DFT results

| Formula | Functional | Remark | Result |
|---|---|---|---|
| a-Ge–Sb–S (30 at.% Ge, 21 at.% Sb and 49 at.% S) | r2SCAN+rVV10 | a learned potential made the glass | density 3.98 g/cm³ |
| a-Al-Si-La-O-N (cation ratio Al:Si:La = 61:21:18, N/(N+O) = 0.4) | r2SCAN+rVV10 | a learned potential made the glass | density 3.874 g/cm³; Young's modulus 145.781 GPa; mean coordination of the cations 4.690; mean bond length 2.012 Å; formation energy -2.482 eV/atom |